{"compound": "Ta-site vacancy in a-Ta2N", "system": "averaged over sites", "method": "RPBE on r2SCAN geometries", "remark": "not checked against measurements; a learned potential made the glass; sites were chosen for an easy hop of the host's atom", "barrier for a neighbouring Ta atom to hop in [eV]": 0.67}
{"compound": "Ta-site vacancy in a-Ta36Si14N50", "system": "averaged over sites", "method": "PBEsol on r2SCAN geometries", "remark": "not checked against measurements; a learned potential made the glass; only 1 site gave a value; sites were chosen for an easy hop of the host's atom", "barrier for a neighbouring Ta atom to hop in [eV]": 0.99}
{"compound": "Ta-site vacancy in a-Ta39Al14N47", "system": "averaged over sites", "method": "PBEsol on r2SCAN geometries", "remark": "not checked against measurements; a learned potential made the glass; sites were chosen for an easy hop of the host's atom", "barrier for a neighbouring Ta atom to hop in [eV]": 1.51}
{"compound": "Ta-site vacancy in a-Ta4N", "system": "averaged over sites", "method": "RPBE on r2SCAN geometries", "remark": "not checked against measurements; a learned potential made the glass; sites were chosen for an easy hop of the host's atom", "barrier for a neighbouring Ta atom to hop in [eV]": 0.75}